compound, system, theory, remark, longest Ni-O bond length within the adsorbate [Å], longest C-O bond length within the adsorbate [Å]
Ni(CH3C(O)CHC(CH2)O)(acac) adsorbed on Ni/Si-terminated NiSi(111), acac: acetylacetonate, rev-vdW-DF2, "close to its periodic image, so may depend on the cell's size", 1.96, 1.44